Computed values

Pb6S2TeSe3 (Amm2) by r²SCAN (remark: doubtful: the cell and its end members may not have kept one structure) → ΔE_mix vs. I4/mmm Pb3SSe2 and I4/mmm Pb3STe2 12.71 meV per atom